La₅Si₃ in I4/mcm, tetragonal by vdW-DF2 => formation enthalpy -0.48 eV atom⁻¹